{"compound": "Hg3S2Se", "space_group": "P3m1", "method": "MACE-MPA-0 (machine-learned potential)", "elastic constant C44 [GPa]": 11.49, "Poisson's ratio from the Hill-averaged bulk and shear moduli": 0.361, "polycrystalline longitudinal sound velocity [km s⁻¹]": 2.944, "transverse sound velocity v_t of the polycrystalline aggregate [km s⁻¹]": 1.374, "Debye characteristic temperature from elastic data [K]": 150.9}